Q: What does r²SCAN give for Sr3Zn3SeTeS4 in C2?
A: The E_form is -1.43 eV atom⁻¹.

Q: What does HSE06 give for Pb4SSe2Te in Fmmm, orthorhombic (remark: doubtful: it includes the strain energy of another functional's geometry)?
A: The relative energy E_rel (reference: I-4m2 ordering) is -7.198 meV per atom.

Q: What does PBEsol give for Fe10CoPt in P-1?
A: The net spin moment is 2.29 μB per atom.

Task: estimate the PBEsol result for NiO3Sc in R-3c, rhombohedral (remark: doubtful).
Answer: E_form -2.13 eV atom⁻¹